{"formula": "β-Si3N4(0001) with NH2 and NH coverages of 6.0 and 6.0 nm⁻²", "case": "loss peak (mostly the scissor of NH2 bonded to Si) in the infrared difference spectrum (after less before, reacting groups only, field normal to the surface, 20 cm-1 line width) of the step N-HfCl(NH2)2* + NH3 → N-Hf(NH2)3* + HCl (earlier: HfCl4 binds at N-H and loses Cl as HCl, then NH3 replaces the grafted group's Cl with NH2, releasing HCl (twice)), A_cell = 1.5 nm²", "xc": "r²SCAN+rVV10", "remark": "not checked against measurements; the product may have lower forms", "infrared intensity lost (per cell, as that of one line of the same height) [km/mol]": 23}
{"formula": "amorphous In-Ga-Zn-O (In:Ga:Zn = 1:4:1)", "case": "O atom (bonded to 2 In and 2 Ga; 3.06 Å from the defect) at an O vacancy holding one H (charge +1; as H on metal; the missing O was bonded to 2 Ga and 1 Zn; nearest metals Ga at 1.9 Å, Ga at 1.9 Å, Zn at 2.3 Å, Zn at 3.6 Å and Zn at 3.7 Å)", "xc": "r²SCAN", "remark": "such values missed their lab check; a learned potential made the glass", "quadrupole coupling C_Q of ¹⁷O [MHz]": 4.93, "field-gradient asymmetry η": 0.84}
{"formula": "F absorbed interstitially just under the Si-terminated ZrSi2(021) surface", "case": "axes c < a < b, the most weakly bound atom of an adsorbed layer of 9.8 F atoms/nm² (6 per cell), with the others left on the surface, most stable site 2.58 to 5.16 Å deep", "xc": "rev-vdW-DF2", "largest displacement of a host atom (in the cell, from all its F atoms together) [Å]": 0.91, "strain energy of the host lattice (in the cell, from all its F atoms together) [eV]": 3.91}
{"formula": "a-SiO2 with 4.1 F/nm²", "case": "ligand transfer F* + Zn(CH3)2 → CH3* + ZnF(CH3), which hands CH3 to a top Si atom (originally bonded to 3 O and 1 F), A = 1.45 nm² per surface cell", "xc": "transition-state theory on r²SCAN+rVV10", "remark": "this method missed its lab check on barriers; one patch of a glass that a learned potential made; the surface is metastable, as it has a lower form", "log10 of the rate of crossing the barrier in s⁻¹ (from the gas at 1 Torr, per free site, 150 °C)": -12.4, "log10 of the rate of crossing the barrier in s⁻¹ (from the gas at 1 Torr, per free site, 250 °C)": -9.8, "log10 of the rate of crossing the barrier in s⁻¹ (from the gas at 1 Torr, per free site, 350 °C)": -8.0, "log10 of the rate constant of crossing the barrier in s⁻¹ (from the adsorbed state, 150 °C)": -6.1, "log10 of the rate constant of crossing the barrier in s⁻¹ (from the adsorbed state, 250 °C)": -2.7, "log10 of the rate constant of crossing the barrier in s⁻¹ (from the adsorbed state, 350 °C)": -0.4}
{"formula": "rhenium interstitial in amorphous Mo2C", "case": "inserted into the largest voids, then relaxed, average over sites", "xc": "PBEsol on r²SCAN geometries", "remark": "the same calculation in r2SCAN missed its lab check; a learned potential made the glass; other atoms move most in some hops; single hops understate the barrier to diffusion", "barrier of the easiest single hop [eV]": 2.17, "solution energy at the easiest hop's saddle (against bulk Re) [eV]": 3.37}
{"formula": "SiMe4 adsorbed on bare TiN(111), ending in Ti", "case": "molecular adsorption, coverage 1.08 nm⁻²", "xc": "r²SCAN+rVV10", "remark": "the slab's magnetism is unchecked; the slab's magnetism is probably much exaggerated; at best metastable, as a reacted form is lower in r2SCAN+rVV10", "deformation energy of the surface [eV]": 0.01, "deformation energy of the adsorbate [eV]": 0.48, "interaction energy of the deformed adsorbate and surface [eV]": -1.21, "nonlocal dispersion term of the adsorption energy [eV]": -0.44}
{"formula": "H-terminated GaN(000-1)", "case": "reaction AlCl3(g) + H* → AlCl2* + HCl(g) (exchange with a surface group; the molecule's Cl atom bonds to the surface group's H atom, and the rest of the molecule stays on the surface) at a surface N atom, three-quarters of the surface atoms H-terminated, A = 1.05 nm² per cell", "xc": "HSE06-D3(BJ)//r²SCAN+rVV10", "remark": "not checked against measurements", "adsorption energy before reaction (negative if bound) [eV]": -3.85, "reaction energy (from the separated reactants to the separated products) [eV]": -0.76}
{"formula": "Sn on Zn's site near the interface of amorphous Al2O3 on amorphous InGaZn4O7", "case": "1.4 Å into the amorphous InGaZn4O7 from interface 2, at a site bonded to 4 O", "xc": "r²SCAN", "remark": "one site in one model; includes a wider rearrangement of the stack; not converged with the cell's size; the same calculation in HSE06 missed its lab check", "effective correlation energy U (charge +1) [eV]": -0.64}
{"formula": "clean Ni(111) surface", "case": "N atom (in C6H18N3Ti; bonded to 2 C and Ti, and to Ni of the surface) of the adsorbed product of the step Ti(NMe2)4 → Ti(NMe2)3* + NMe2*, at a coverage of 1.20/nm²", "xc": "RPBE ΔSCF on r²SCAN+rVV10 geometries", "remark": "not checked against measurements; the product may have lower forms", "core-level N 1s binding-energy shift (relative to N bonded to 2 C and Ti in gaseous Ti(NMe2)4, after adding the adsorbate-free surface's work function) [eV]": 0.48}
{"formula": "diffusion of the interstitial H along the coincidence interface of Si-terminated CoSi2(111) with β-Si3N4(0001)", "case": "coincidence-site match of 4:1 surface cells, θ = 0°, Si3N4 strain -1.2%, -1.2%", "xc": "RPBE", "remark": "the same calculation in r2SCAN missed its lab check; an idealized interface; depends on the coverage, as the cell is narrow", "segregation energy from the same defect in bulk CoSi2 (negative if bound) [eV]": -1.31}
{"formula": "amorphous InGaZnO4 quenched at 270 K/ps", "case": "O atom (bonded to 2 In and 1 Zn; 2.28 Å from the defect) at an O vacancy with one H 4.6 Å away (charge +1; as H on metal; the missing O was bonded to 1 In and 3 Zn; the metals nearest to the vacant site are Zn at 1.9 Å, Zn at 2.3 Å, In at 2.6 Å, Zn at 2.9 Å and Ga at 3.2 Å)", "xc": "r²SCAN", "remark": "not checked against measurements; a learned potential made the glass; includes a lasting rearrangement of the glass; without the cell's charged background, about 0.2 eV higher per unit of positive charge; with the core hole its sign may differ", "initial-state O 1s binding-energy shift (relative to its element's mean in the defect-free film) [eV]": -0.06, "initial-state O 1s binding-energy shift (relative to the same atom without the defect) [eV]": 0.43}
{"formula": "GaAs(100)-(2×2), ending in As-S pairs", "case": "recoil ejection of As from the surface, kick along the outward normal to the As atom, which has 2 As-Ga and 1 As-S bonds to the surface and is outermost, 1.28 nm² cell at 0 K, one trajectory after a recoil of 6.679 eV", "xc": "r²SCAN molecular dynamics", "gain in potential energy (at 286.47 fs) [eV]": 5.43}